PW6B95-D3(BJ)//ωB97X-D3(BJ) (ωB97X-V for some structures) predicts that the product complex of the gas-phase ligand exchange MoF6 + Al(N(CH3)2)3 → Mo(N(CH3)2)F5 + Al(N(CH3)2)2F (singlet state) (remark: not checked against measurements) has an enthalpy minus the summed enthalpies of the isolated reactants, all at 298 K of -210.9 kJ mol⁻¹. r2SCAN+rVV10//rev-vdW-DF2 gives HCHO* → CH<sub>2</sub>* + O* on Co/Si-terminated CoSi(100) (remark: not checked against measurements; the slab's lower magnetic state isn't used) a ΔE of reaction with adsorbates at infinite separation of -0.47 eV. ωB97M-V/SMD//B3LYP-D4 with no outer waters predicts that the aqueous [Cr(C<sub>4</sub>H<sub>4</sub>O<sub>6</sub>)(H<sub>2</sub>O)<sub>4</sub>]⁺ ion (octahedral, quartet, ligand bound by 1 alcohol O and 1 carboxyl O, protonated at alcohol O and carboxyl O; ligand, in any protonation state: L-tartrate) has a highest occupied molecular orbital (HOMO) energy of -9.922 eV, a lowest unoccupied MO energy (orbital may be spatially diffuse) of 0.412 eV, a ΔE<sub>solv</sub> (continuum model) of -414.3 kJ mol⁻¹ and a magnitude of the dipole moment with the center of mass as origin of 19.16 D. r2SCAN+rVV10 predicts that single Ta atom on S-deficient freestanding monolayer 1T-SnS<sub>2</sub>, with a closest pair of S atoms removed from the top and bottom surfaces (remark: this method missed its lab check; a lower state that displaces an atom of the sheet isn't counted) has a binding strength at the deepest site, measured from the isolated atom (positive if bound) of 7.88 eV, an energy at the most stable site relative to bulk Ta of 0.43 eV and an energy at the global minimum site vs. adatom on the pristine sheet of -0.82 eV. r2SCAN with HSE06 band edges gives platinum at an interstitial site (Pt<sub>i</sub>) in wurtzite AlN (No. 186) (remark: a lower state may be missing; such peaks were too low in GaN) an emission maximum assuming radiative electron capture by a center of charge +1 of 2.65 eV. PBE0-D3(BJ) predicts that the gas-phase reaction Zr(nPr)(NMe2)3 → Zr(NMe2)3 + nPr has a d(Zr-C) to the leaving ligand in the reactant of 2.272 Å, a total Wiberg-Mayer bond index to the leaving ligand of 0.77, a reciprocal of the compliance constant of the bond that breaks of 157 N/m, a sum of Bader atomic charges over the leaving ligand in the reactant of -0.58 e and a vertical electronic dissociation energy (unrelaxed fragments) of 337 kJ mol⁻¹. r2SCAN+rVV10 gives a surface Mo atom (bonded to 2 O and 10 Mo, and to O of the adsorbate; 1.1 Å below the adsorbate-free surface's top heavy atom) beside intact adsorbed butanal on half-monolayer (2×1) phase of O in triply coordinated sites on Mo(110) (0.89 nm⁻² coverage) a minimum Mo–O bond length of 2.05 Å, a maximum Mo–O bond length of 2.08 Å, a minimum Mo–Mo bond length of 2.59 Å, a length of the longest molybdenum–molybdenum bond of 3.20 Å and a length of the Mo-O bond to the adsorbed species of 2.21 Å. ωB97X-D3(BJ) gives the gas-phase abstraction Si(CH3)3(N(CH3)2) + H → Si(CH3)3(N(CH2)(CH3)) + H2 an entropy of activation at 298 K and 1 bar (doublet pathway, from separated reactants) of -94.7 J/(mol K) and a ΔE<sub>ZPE</sub> (doublet TS minus separated reactants) of -5.4 kJ mol⁻¹.